First-principles data

compound & symmetry & method & calculated band gap [eV] \\
\hline
Li3Be3As2P & P4/nmm & HSE06 & 1.6 \\
F$_2$H$_4$MgSr$_2$ & I4/mmm & DD-RSH-CAM with spin-orbit coupling & 2.4 \\
BeGeTeO6 & P42nm & G0W0 with spin-orbit coupling & 4.2 \\
BNa$_3$O$_3$ & P6$_3$/m & HSE06 & 4.5 \\
Ge$_2$SiTe$_3$ & P3m1 & HSE06 & 0.5 \\
BiS$_3$Sc & Pnma & HSE06 & 2.2 \\
Cu$_3$Ge$_{15}$O$_{26}$ & Cm & r²SCAN & 0.0 \\
CaO$_3$Pd & Cmcm & DD-RSH-CAM with spin-orbit coupling & 3.1 \\